DFT results

[r²SCAN] La5Ru3Al2 (I2_13), neutral lanthanum vacancy (16-fold site), 40-atom host supercell, chemical potentials taken from the elemental phases: formation energy = 2.82 eV
[GGA-PBEsol] Cd2Zn2SSe3 (P3m1), neutral hydrogen interstitial defect, 32-atom host supercell, chemical potentials taken from the elemental phases: formation energy = 1.92 eV
[r²SCAN] MnRh4AuGa2 (P4/mmm), neutral gold vacancy, 32-atom host supercell, chemical potentials taken from the elemental phases (remark: doubtful: it includes the strain energy of another functional's geometry): formation energy = 1.06 eV
[DFT-LDA] BaCuPS4 (I-4), neutral copper vacancy, 28-atom host supercell, chemical potentials taken from the elemental phases: formation energy = -0.03 eV
[r²SCAN] CsNaMg2Sb2 (P4mm), neutral sodium vacancy, 24-atom host supercell, chemical potentials taken from the elemental phases: formation energy = 1.47 eV
[r²SCAN] CsGaSe2 (C2/c), neutral Ga vacancy, 32-atom cell, from the pure elements: formation energy = 3.88 eV
[HSE] RbInP (C2/m), neutral P vacancy, 36-atom cell, from the pure elements (remark: doubtful: it includes the strain energy of another functional's geometry): formation energy = 2.26 eV
[r²SCAN] LaY14Zr (P4/mmm), neutral La-on-Y antisite (site 4 of 5), 32-atom cell, from the pure elements: formation energy = -0.01 eV
[HSE] ScNi4Au (F-43m), neutral Sc vacancy, 24-atom cell, from the pure elements (remark: doubtful: it includes the strain energy of another functional's geometry): formation energy = 5.51 eV
[r2SCAN+SOC] ScHf5N5 (P-1), neutral nitrogen self-interstitial, 33-atom host supercell, chemical potentials taken from the elemental phases (remark: doubtful: it includes the strain energy of another functional's geometry): formation energy = -3.73 eV
[vdW-DF2] In3Al5PAs7 (Cm), neutral phosphorus self-interstitial, 48-atom host supercell, chemical potentials taken from the elemental phases (remark: doubtful: it includes the strain energy of another functional's geometry): formation energy = 3.24 eV
[r²SCAN] BaNi2Ga2 (Cmcm), neutral barium vacancy, 30-atom host supercell, chemical potentials taken from the elemental phases: formation energy = 3.31 eV
[r²SCAN] Hf4C3Ge (P6_3/mmc), neutral carbon vacancy (site 1 of 2), 48-atom host supercell, chemical potentials taken from the elemental phases (remark: doubtful): formation energy = 2.52 eV
[MACE-MPA-0 (machine-learned potential)] RuRh2NiAl4 (Amm2), neutral Ni-on-Rh antisite (site 1 of 2), 32-atom cell, from the pure elements: formation energy = 1.03 eV
[r2SCAN+rVV10] Hf3VO8 (C2/m), neutral H interstitial, 36-atom cell, from the pure elements (remark: doubtful: it includes the strain energy of another functional's geometry): formation energy = -0.26 eV
[r2SCAN+D3(BJ)-ATM] MgZn3S2Te2 (Pm), neutral zinc vacancy (site 2 of 3), 32-atom host supercell, chemical potentials taken from the elemental phases: formation energy = 2.85 eV
[GGA-PBEsol] Ni2AuIn2 (P3m1), neutral nickel vacancy (next to 4 Au, 4 In and 3 Ni), 30-atom host supercell, chemical potentials taken from the elemental phases: formation energy = 0.58 eV
[r²SCAN] Cs5Nb2S4Br9 (Immm), neutral niobium antisite on the bromine site (site 1 of 3), 40-atom host supercell, chemical potentials taken from the elemental phases: formation energy = 9.10 eV
[r²SCAN] Fr2SiCl6 (Fm-3m), neutral francium vacancy, 36-atom host supercell, chemical potentials taken from the elemental phases: formation energy = 5.93 eV
[WC] SrAuP (Pmmm), neutral P vacancy, 24-atom cell, from the pure elements (remark: doubtful: it includes the strain energy of another functional's geometry): formation energy = 1.80 eV
[r2SCAN+D3(BJ)-ATM] SrPt3 (R-3m), neutral Sr vacancy (20-fold site), 36-atom cell, Pt-rich: formation energy = 1.48 eV
[optPBE-vdW] CaCuSn (P31m), neutral Ca vacancy, 27-atom cell, from the pure elements (remark: doubtful: it includes the strain energy of another functional's geometry): formation energy = 2.21 eV
[HSE] Sn6GeO8 (P6_3mc), neutral oxygen vacancy (site 4 of 4), 30-atom host supercell, chemical potentials taken from the elemental phases: formation energy = 3.52 eV
[r2SCAN+rVV10] Cd2Zn2S3Se (Amm2), neutral selenium antisite on the sulfur site (site 1 of 2), 32-atom host supercell, chemical potentials taken from the elemental phases: formation energy = 0.34 eV
[GGA-PBEsol] EuAl2Ge2 (P-3m1), neutral Al-on-Ge antisite, 30-atom cell, from the pure elements: formation energy = 1.33 eV
[r²SCAN] Ta3GeN (Cmcm), neutral tantalum vacancy (17-fold site), 30-atom host supercell, chemical potentials taken from the elemental phases: formation energy = 1.69 eV
[SevenNet-l3i5 (machine-learned potential)] CdZn7SeTe7 (Pm), neutral hydrogen interstitial defect, 32-atom host supercell, chemical potentials taken from the elemental phases: formation energy = 0.91 eV
[r2SCAN+D3(BJ)] Pt5S4Se6 (P-3m1), neutral sulfur vacancy (site 2 of 2), 45-atom host supercell, chemical potentials taken from the elemental phases: formation energy = 2.21 eV
[r2SCAN+D3(BJ)] Hf2Sn3S4Se6 (P3m1), neutral hafnium vacancy (next to 6 S), 45-atom host supercell, chemical potentials taken from the elemental phases: formation energy = 9.61 eV
[PET-OMAD-S+D3(BJ) (machine-learned potential)] GaAl5Sb6 (R3), neutral gallium antisite on the aluminum site (site 2 of 3), 48-atom host supercell, chemical potentials taken from the elemental phases: formation energy = -0.06 eV
[r²SCAN] MgNiAu6 (P4/mmm), neutral gold antisite on the nickel site, 32-atom host supercell, chemical potentials taken from the elemental phases: formation energy = -0.43 eV
[r2SCAN+rVV10] Co3AuSb12 (R-3), neutral cobalt antisite on the antimony site (next to 1 Au, 1 Co and 2 Sb), 32-atom host supercell, chemical potentials taken from the elemental phases (remark: doubtful: it includes the strain energy of another functional's geometry): formation energy = 1.66 eV